Calculated properties

* SiO2/4H-SiC(1-100), C vacancy (charge +2; 3.7 Å into the 4H-SiC from the interface; nearest its centre are Si at 2.0 Å, Si at 2.0 Å and Si at 2.0 Å) in a stack: PBEsol on HSE06 geometries (remark: atoms' shifts narrowly missed their lab check; one small model of the interface) initial-state C 1s binding-energy shift caused by the defect (mean over 2 atoms 3.1 Å from the defect's centre, the highest in value of 3 sorts there) 1.19 eV, initial-state Si 2p binding-energy shift caused by the defect (one atom 3.1 Å from the defect's centre) 0.97 eV